Computed values

We ran r2SCAN+rVV10 on the (101) face of silicon ditelluride (SiTe2) (I-42d, no. 122) (remark: may be polar) and found that its E_surf is 0.6 J m⁻².
When VCr8 (I4/mmm) is calculated with r²SCAN, the formation energy is 0.0 eV/atom.
When intermetallic Pt8Zn (I4/mmm, no. 139) is calculated with the Boltzmann equation for a metal (r2SCAN, scaled by Ziman's formula, with PBEsol's spin-orbit correction), the phonon-limited resistivity at 77 K from the Ziman formula (r2SCAN, including any spin-orbit correction) is 3.77 uOhm cm.
We ran r2SCAN, quasi-harmonic to first order on GaMo2C MAX phase (P6_3/mmc, no. 194) and found that its r²SCAN orientation-averaged coefficient of linear thermal expansion at 300 K is 7.6 10⁻⁶/K, its average linear thermal expansion coefficient from 300 to 1000 K calculated with r2SCAN is 8.42 10⁻⁶/K, its r2SCAN Grüneisen parameter γ at 300 K is 1.68 and its (∂P/∂T)_V at 300 K (r2SCAN) is 4.49 MPa/K.
When Tb6In2C (Fm-3m) is calculated with r²SCAN (remark: 4f levels left out), the calculated band gap is 0.0 eV.
When intermetallic NbNi4 (Imma, no. 74) is calculated with r²SCAN, the formation energy is -0.2 eV/atom.
When the magnesium cadmium telluride MgCd2Te3 (Imm2, no. 44) is calculated with r²SCAN, the calculated density is 5.03 g/cm3, the ΔE vs. competing phases is 2 meV/atom and the cohesive energy Ec is 2.51 eV/atom.
When HfPdAu2 (Pmmn) is calculated with the Boltzmann equation for a metal (r2SCAN, scaled by Ziman's formula, with PBEsol's spin-orbit correction), the phonon-limited resistivity at 77 K from the Ziman formula (r2SCAN, including any spin-orbit correction) is 4.00 uOhm cm.